Calculated properties

compound; symmetry; theory; surface energy σ [J m-2]
C14 TiZn₂(202̄3); -; r2SCAN; 1.85
P₂Cl₄(1 0 1̄); #14; r2SCAN+rVV10; 0.12
InSiS₃(1 0 0); #1; r2SCAN; 0.35
TaCu₃(1 1 0); #123; r2SCAN; 2.06
BaCaSn(0 0 1); #62; r2SCAN; 0.60
MgHgSi₂As₄(1 0 0); #82; r2SCAN; 0.82
Fe₃Ir(202̄1); #187; r2SCAN; 2.05
KGe₂N₃(0 1 0); #36; r2SCAN+rVV10; 1.34